compound & symmetry & case & method & max. displacement of host atoms [Å] \\
\hline
ordered TaW$_{1.5}$Mo$_{0.5}$N$_{3}$ & Cm & neutral O interstitial defect, 36-atom supercell & r2SCAN & 0.662 \\
Mg$_{14}$ZnGa & P$\bar{6}$m2 & neutral interstitial Zn, 48-atom supercell & r2SCAN & 1.201 \\
TaWMoP$_{3}$ & R3 & neutral interstitial W, 24-atom supercell & r2SCAN & 1.879 \\
Ti$_{6}$InBi & Pm$\bar{3}$ & neutral He interstitial defect, 32-atom supercell & r2SCAN & 0.173 \\
Y$_{2}$Ru$_{3}$RhSi$_{4}$ & P$\bar{4}$m2 & neutral interstitial Si, 30-atom supercell & r2SCAN & 0.507 \\
Ba$_{3}$Rh$_{2}$BiO$_{9}$ & P$\bar{3}$m1 & neutral vacant O site (next to 1 Rh), 30-atom supercell & r2SCAN & 0.387 \\
V2CrGaO6 & R3 & neutral V interstitial, 40-atom cell & r2SCAN & 0.326 \\
Pd$_{11}$Au$_{4}$In$_{9}$ & Cmmm & neutral interstitial Au, 48-atom supercell & r2SCAN & 0.332 \\